Calculated properties

1. rhombohedral Zn₃HgCdTe₅ (R3m): HSE06 calculated E_gap 1.17 eV
2. tetragonal Cu₂KCsC₄ (P4/mmm), (001) biaxial strain, ε = +0.5%: HSEsol calculated E_gap 3.02 eV
3. cubic Kr (Im-3m): TASK calculated E_gap 11.44 eV; vs experiment: Kr (solid, Fm-3m): band gap 11.7 eV (20 K, optical absorption)
4. rhombohedral Pd₃SeS₅ (R3), +2% equibiaxial strain in (0001), other strain components zero: HSE06+D3(BJ) calculated E_gap 0.00 eV
5. orthorhombic AlSc₂YN₄ (Pmmm): GW (G0W0 from PBE) calculated E_gap 1.00 eV
6. SrZrN2 (R-3m): BEEF-vdW calculated E_gap 0.38 eV
7. monoclinic HfZr₃Se₂Te₆ (P2/m), (010) biaxial strain, ε = +1.2%: r²SCAN+rVV10 calculated E_gap 0.00 eV
8. trigonal PtHfS₃Te (P3m1), in the unit cell of TiPtS₃Te: HSEsol calculated E_gap 0.42 eV
9. rock-salt YN (Fm-3m), +1.6% biaxial strain in the (110) plane, other dimensions held: LDA calculated E_gap 0.00 eV; vs experiment: unstrained YN (Fm-3m): band gap 1.5 eV
10. monoclinic HfS₃ (P2₁/m): rev-vdW-DF2 calculated E_gap 1.08 eV; vs experiment: optical gap 2.8 eV (ZrSe3 type, optical absorption)
11. monoclinic Cd₆S₂Se₃Te (Cm), (001) biaxial strain, ε = +0.8%: SCAN+rVV10 calculated E_gap 0.67 eV
12. trigonal Co₃PdPt₂ (P3m1): HSE12 calculated E_gap 0.00 eV
13. tetragonal BiLi₃Se₄ (I-42m): GGA-PBEsol calculated E_gap 0.66 eV
14. tetragonal In₄Cr₂Ca (I4/mmm): PBEsol+DMFT (remark: not the ground state) calculated E_gap 0.00 eV
15. hexagonal AlRhPu (P-62m): HSE06 (remark: not the ground state; doubtful: it relaxed to a cell whose proportions differ from the given one's by over 8%) calculated E_gap 0.00 eV
16. orthorhombic Co₂MnB₄ (Immm), up-up-down-down spin configuration: HSE06 calculated E_gap 0.00 eV
17. BaRh2Sn (P63/mmc), -3% biaxial strain in the (10-10) plane: HSE06 calculated E_gap 0.00 eV
18. monoclinic Cd₃LiKO₄ (Cm), in the unit cell of KLiZn₃O₄: HSE06 calculated E_gap 2.18 eV
19. orthorhombic Sc₂S₂Se (Immm): DD-RSH-CAM calculated E_gap 2.37 eV
20. tetragonal Fe₃B₂ (P4/mbm), at p = 1.5 GPa: r²SCAN calculated E_gap 0.00 eV
21. rhombohedral Ni₉TiZrY (R3m), (0001) biaxial strain, ε = +2%: HISS calculated E_gap 0.00 eV
22. monoclinic C₂₀H₁₂Cl₂N₄O₄ (Cc): r²SCAN+D3(BJ) calculated E_gap 1.58 eV
23. wurtzite BeO (P63mc), -2.4% uniaxial strain along [1-100]: HSE12s calculated E_gap 10.13 eV; vs experiment: unstrained BeO (P63mc): band gap 10.6 eV
24. orthorhombic Cu₄Sr₂Ba (Immm), in the unit cell of BaSr₂Ag₄: HSE06 calculated E_gap 0.00 eV